Fe4CaO6 in Cmcm by r²SCAN+U => hull distance 22 meV/atom, density 5.12 g/cm3